Simulation summary

We ran rev-vdW-DF2 on the band of the skeletal bend at C bonded to Ni, O and Ru (mixed with the skeletal bend at Ni bonded to three C and three Ru; skeletal bend at Ru bonded to C, Ni and 9 Ru; the higher in wavenumber of 2 such; 2 modes per cell) at the reacting site after the step Ni(CO)4 → Ni(CO)3* + CO* on bare Ru(0001) (1.0 nm² cell) (remark: such values missed their lab check in r2SCAN+rVV10; the product may have lower forms) and found that its ω_harm (intensity-weighted mean) is 403 1/cm.

We ran HSE on the Sc_Zr–V_O center in monoclinic ZrO2 (P2_1/c) (charge 0, spin 1/2, on the O site with 3 Zr at a mean 2.09 Å, about C1 symmetry, nucleus: Sc with 6 O at 2.06 to 2.22 Å, part of the defect, 4.16 Å from the atom with the most spin) (remark: transition-metal guests' couplings missed their lab check) and found that its smallest-magnitude principal value of the ⁴⁵Sc hyperfine tensor is 24.6 MHz, its intermediate-magnitude principal value of the ⁴⁵Sc hyperfine tensor is 29.2 MHz, its largest-magnitude principal value of the ⁴⁵Sc hyperfine tensor is 47.1 MHz and its core-polarisation contribution to A_iso(⁴⁵Sc) is -7.55 MHz.

We ran GGA-PBEsol on the band of the symmetric Sn-H stretch of SnH3 bonded to Ge (one mode per cell) at the reacting site after the step SnH4(g) → SnH3* + H* (at neighbouring atoms of two dimers in one row (bare Ge and bare Ge)) on clean Si(001)-2×1 (2.4 nm² cell) (remark: not checked against measurements; the product may have lower forms; rough, from few k-points) and found that its absolute IR intensity A per cell (E ∥ surface, both directions summed) is 79 km/mol.

We ran rev-vdW-DF2//r2SCAN+rVV10 on the etch step (*Ge)2(*SiH)Ge• + Cl2(g) → (*Ge)2(*SiH)GeCl + Cl(g) (the dangling bond taking Cl from Cl2) on Si0.5Ge0.5(100)-2×1 with one H saturating the dangling bond of each dimer atom (1.22 nm² cell) (remark: r2SCAN+rVV10 missed its lab check on barriers; no saddle was found; one random arrangement of the alloy; other bonds change too; semilocal DFT tends to lower or remove radicals' barriers; the barrier from the intact adsorbed state is unknown) and found that its overall energy barrier (largest increase from any state to a subsequent one, including desorption) is 1.79 eV.

When the reaction 1/2 I2(g) → I(surface) on Nb(110) + 6.5 I/nm² (adsorbed on the bare surface) (0.92 nm² cell) is calculated with r2SCAN+rVV10 (remark: this method missed its lab check), the cumulative average reaction energy up to this coverage, starting from zero is -2.94 eV and the mean differential reaction energy over the coverage step from 4.3 per nm² to this coverage is -2.41 eV.

When the Si_C–F_i center in 4H-SiC (in its lowest form at each charge) is calculated with HSE (remark: not checked against measurements), the ΔV_rel (q = +1, EF = EV) is 22.2 Å³, the relaxation volume of the defect with charge +1, electron chemical potential at the CBM is 22.6 Å³, the slope of defect formation energy vs. (001) biaxial tensile strain, charge state +1, Fermi level at VBM is -512 meV/%, the strain derivative of the defect formation energy for uniaxial stress along [100] (tensile strain positive), charge state +1, EF at the VBM, minimum over defect orientations is -217 meV/% and the max ∂E_form/∂ε for [100] uniaxial stress, tension positive, maximum taken over orientations, charge state q = +1, εF = VBM is -196 meV/%.

When O-deficient site (V_O) with added N close to the a-HfO2/a-SiO2 interface (1.2 Å into the amorphous HfO2 from interface 1) is calculated with HSE (remark: one site in one model; this method missed its lab check), the 14N isotropic hyperfine interaction at the main spin-bearing atom, charge state 0 is 20.2 MHz.

We ran r²SCAN on the B_Ga–N_i center in wurtzite GaN (P6_3mc) (charge +3, Cs symmetry, atom: the defect's B, with 3 N as neighbours) and found that its Einstein frequency along the stiffest axis (all other atoms fixed) is 990 1/cm, its single-atom vibrational frequency along the axis of intermediate stiffness with all other atoms frozen is 983 1/cm and its Einstein-oscillator wavenumber ν̃_E for one atom vibrating along its axis of smallest force constant in an otherwise rigid lattice is 627 1/cm.

When H transfer from adsorbed SiH3F to the Ni/Si-terminated NiSi(010) surface (unit cell with b < a < c) to give SiH2F* and H* is calculated with r2SCAN+rVV10//rev-vdW-DF2 (remark: the same calculation in rev-vdW-DF2 missed its lab check; the barrier may be too low, as DFT didn't follow the whole path), the transition-state energy relative to the adsorbed reactant is 0.19 eV and the transition-state energy relative to the gas-phase reactant is -0.92 eV.

When the Si-C bond-breaking step in wet etching of low-k SiCOH (modeled by the Si(OH)3-CH3 cluster) by aqueous OH⁻ (4 further explicit waters, etchant at 1 mol/L, associative path) is calculated with ωB97M-V/SMD//B3LYP-D4 (remark: this method missed its lab check; the change with temperature is unreliable; B3LYP-D4 and ωB97M-V disagree, so the saddle may be misplaced), the overall free-energy barrier ΔG‡ (80 °C, largest climb from the reactants or any earlier minimum) is 134.5 kJ/mol and the decadic logarithm of the Eyring–Polanyi rate per bond in s⁻¹ at 80 °C with etchant at 1 mol dm⁻³ is -7.0.

We ran ωB97X-D3(BJ) on the metathesis reaction Co(CH2CHCH2)(CO)3 + BCl3 → CoCl(CO)3 + BCl2CH2CHCH2 in the gas phase and found that its entropy of reaction at 298 K and 1 bar is 69.2 J/(mol K) and its ZPE contribution to the enthalpy of reaction is -9.7 kJ/mol.

We ran TASK on r2SCAN+rVV10 geometries on 2H-WS2 (P63/mmc) with a substitutional C_S density of 7.7×10²⁰ cm⁻³ (2.08% of the S sublattice) (bulk layered crystal, periodic array of neutral dopants, at the undoped r2SCAN+rVV10 lattice, no spin-orbit coupling) (remark: not checked against measurements; the valence band edge is ill-defined) and found that its energy of the lowest VBM-derived level in the doped crystal relative to the undoped VBM is -0.274 eV, its Bloch spectral weight of the lowest level of the split VBM is 62 %, its shift of the second-lowest VBM sublevel (doped − undoped) is 0.538 eV and its Bloch spectral weight of the second level of the split VBM in order of increasing energy is 34 %.

When an O atom (bonded to 1 In and 3 Zn; 3.05 Å from the defect) at an O vacancy (charge 0; the missing O was bonded to 2 In and 1 Zn; nearest metals In at 1.6 Å, Zn at 1.6 Å, In at 2.1 Å, Zn at 2.9 Å and Zn at 3.2 Å) in amorphous In-Zn-O with In:Zn = 1:2 is calculated with LAK on r2SCAN geometries (remark: such values missed their lab check; a learned potential made the glass), the ¹⁷O NMR quadrupolar coupling parameter C_Q is -1.93 MHz.

We ran rev-vdW-DF2 on a bilayer of MoSiGeN4 (N-Ge-N-Mo-N-Si-N from the bottom) on MoSi2N4 in AbBcBbA CaAbAaC stacking (sites lettered from the bottom, anions in capitals, strained to a common lattice) (remark: not checked against measurements) and found that its computed Eg is 1.06 eV.

When the band of the symmetric N-C stretch of CH3 bonded to N (one mode per cell) at the reacting site after the step SiMe3(NMe2) → SiMe3* + NMe2* on bare InP(110) (1.5 nm² cell) is calculated with GGA-PBEsol (remark: the product may have lower forms), the harmonic vibrational frequency is 958 1/cm.

When the reaction SiH3CH3* → CH3* + SiH3* on the Co/Si termination of CoSi(100) precovered by PF3 at 4.3 per nm² (1.17 nm² cell) is calculated with rev-vdW-DF2 (remark: this method missed its lab check on clean surfaces' barriers), the transition-state energy relative to the adsorbed reactant is 1.36 eV, the reverse reaction barrier with respect to separately adsorbed products is 1.32 eV and the transition-state energy relative to the gas-phase reactant is 0.25 eV.

When the product complex of the gas-phase abstraction NiCl2 + SiCl3 → NiCl + SiCl4 (doublet) is calculated with ωB97X-D3(BJ), the total spin population on the atoms of the first reactant is 1.00.

We ran r²SCAN on the Mn_Al defect in alpha-Al2O3 (net spin 4 μB at charge 0 and 5 μB at charge -1) and found that its offset ΔQ of the potential energy curve minima for charge states 0 and -1 is 1.93 amu^½ Å and its largest shift in atomic position between the relaxed 0 and -1 charge states is 0.19 Å.

We ran BEEF-vdW on rev-vdW-DF2 geometries on an ordered monolayer of the phosphonic acid C11H23O3P (R-PO(OH)2 → RPO3H* + ½ H2, R = undec-10-enyl) on clean Al(111) (4.84 molecules per nm², 1 per cell) (remark: not checked against measurements; a thicker slab binds a little more weakly) and found that its energy of reaction per attached molecule starting from the unfunctionalised substrate and the gas (negative if downhill) is -2.69 eV.

We ran optB88-vdW//rev-vdW-DF2 on the reaction SiH2I2* → SiH2I* + I* on Ru/Si-terminated CsCl-type RuSi(110) precovered with 5.1 I per nm² (0.97 nm² cell) (remark: the same calculation in rev-vdW-DF2 missed its lab check on clean surfaces' barriers; the barrier may be too low, as DFT didn't follow the whole path) and found that its transition-state energy relative to the adsorbed reactant is 0.80 eV, its reverse reaction barrier with respect to separately adsorbed products is 1.08 eV and its transition-state energy relative to the gas-phase reactant is 0.20 eV.

When an ordered monolayer of the thiol C18H38S (R-SH → RS* + ½ H2, R = octadecyl) on bare NiAl(110) (4.33 molecules per nm², 1 per cell) is calculated with rev-vdW-DF2 (remark: not checked against measurements), the energy of reaction per attached molecule starting from the unfunctionalised substrate and the gas (negative if downhill) is -2.61 eV, the SAM formation energy per area vs the unfunctionalized surface and gas-phase precursor (favorable when negative) is -11.3 eV/nm² and the WF of the uncoated surface is 4.97 eV.

We ran DD-r2SCAN on the Sn_La defect in hexagonal La2O3 (net spin 0 μB at charge +1 and 1 μB at charge 0, in a metastable form at charge +1) (remark: one charge is never the lowest (negative U); the host also self-traps holes; such barriers missed their lab check, and real ones can be far lower) and found that its classical activation energy for hole capture at charge 0, from the CC diagram is 1.04 eV and its non-radiative hole-capture barrier by Marcus theory, starting from charge state 0 is 0.61 eV.

When TS4 for the aqueous cleavage of the Si-N bond in the Si(NH2)(OH)2-N(SiH3)2 cluster model of silicon nitride by H2F3⁻ (3 further explicit waters, etchant at 1 mol/L, associative path; at this point: Si-N breaks) is calculated with ωB97M-V/SMD//B3LYP-D4, the Si–N(leaving group) Wiberg bond index is 0.18, the charge of the central Si in Knizia's intrinsic atomic orbital scheme is 1.90 e and the IAO partial charge of the leaving nitrogen atom is -1.14 e.

When gaseous AlMe2(OSiMe3) (name: dimethyl(trimethylsiloxo)aluminium) is calculated with CCSD(T)//ωB97X-D3(BJ) (remark: not checked against measurements), the vertical ionization energy is 9.77 eV and the adiabatic ionisation energy is 9.02 eV.

When the reaction AlH(EtCp)* → Al(EtCp)* + H* on Al/Ru-terminated RuAl(110) is calculated with harmonic transition-state theory on r2SCAN+rVV10//rev-vdW-DF2 (remark: the same calculation in rev-vdW-DF2 missed its lab check on barriers; no saddle, as the path falls straight to the products; the slab's lower magnetic state isn't used), the log10 of the reverse rate constant in s⁻¹ at 300 °C, per site at unit coverages is 11.0.

We ran r2SCAN+rVV10 on the reaction O-H* + Ti(NEt2)4 → O-Ti(NEt2)3* + HNEt2 (first ligand exchange) on OH-terminated anatase TiO2(001) with 4.7 terminal OH groups per nm² (1.28 nm² cell) (remark: this method missed its lab check on barriers; a barrierless path may exist; a higher saddle may lie on the way; a lower path may exist; crowded by its periodic images; no saddle was found) and found that its forward barrier from the beginning of the reaction path is 0.50 eV and its overall energy barrier including desorption (largest rise from any state to a later one) is 0.50 eV.

We ran transition-state theory with Eckart tunneling on CCSD(T)//ωB97X-D3(BJ) on the oxidative addition IrH(CO)3(g) + HI(g) → IrH2I(CO)3(g) (remark: the same calculation in ωB97M-V missed its lab check on rates; overstated, as the saddle lies below the reactants; may be far slower at low pressure; its basis overbinds saddles with such heavy atoms, so the barrier is probably too low) and found that its log10 k_HPL at 100 °C (k in cm³/molecule/s) is -10.0, its log10 k_HPL at 200 °C (k in cm³/molecule/s) is -10.5, its log10 k_HPL at 300 °C (k in cm³/molecule/s) is -11.0 and its log10 k_HPL at 400 °C (k in cm³/molecule/s) is -11.3.

We ran r²SCAN on an interstitial Y in porous organosilicate glass (SiCOH) (methyl:Si ratio 2:3) (charge +1, mean over cells) (remark: not checked against measurements; the glass is a bond-switching model; a saddle is unconfirmed; a lower path may be missing) and found that its energy barrier to migrate 10 Å from the most stable site is 5.09 eV.

When an O atom (bonded to C; one of 3 alike) of intact adsorbed dicobalt hexacarbonyl tert-butylacetylene on clean monoclinic HfO2(-111) surface (coverage 0.76 per nm²) is calculated with r2SCAN+rVV10 (remark: at best metastable, as a reacted form is lower), the r(O-C) is 1.16 Å and the height z (z = 0 at the top heavy atom of the adsorbate-free surface) is 1.7 Å.

When the band of the umbrella of CH3 bonded to Si (mixed with the twist of CH2 bonded to C and N; 3 modes per cell) at the reacting site after the step O-H* + SiMe3(NC4H8) → O-SiMe2(NC4H8)* + CH4 on amorphous SiO2 with 4.1 OH per nm² (1.5 nm² cell) is calculated with rev-vdW-DF2 (remark: such values missed their lab check in r2SCAN+rVV10; one small patch, and a learned potential made the glass; the product may have lower forms), the ω_harm (intensity-weighted mean) is 1246 1/cm.

We ran r2SCAN+rVV10 on trisilylamine adsorbed on bare Pd(111) (coverage 0.95 per nm², reacted: split into Si3NH6 (on Pd) and 3 × H (on Pd), 3 Si-H bonds opened) and found that its adsorption energy contribution from nonlocal vdW correlation is -0.87 eV.

We ran r²SCAN on an O atom (bonded to 3 In and 1 Ga; 3.54 Å from the defect) at an O vacancy (charge +2; the missing O was bonded to 2 In and 2 Ga; nearest metals Ga at 2.3 Å, Ga at 2.3 Å, In at 2.4 Å, In at 2.4 Å and In at 3.6 Å) in amorphous In-Ga oxide (In:Ga = 2:1) (remark: not checked against measurements; a learned potential made the glass; without the cell's charged background, about 0.2 eV higher per unit of positive charge; with the core hole its sign may differ) and found that its initial-state O 1s binding energy relative to the average for oxygen in the defect-free film is 0.25 eV and its initial-state O 1s core-level shift (CLS) from the same atom's binding energy in the pristine structure is -0.12 eV.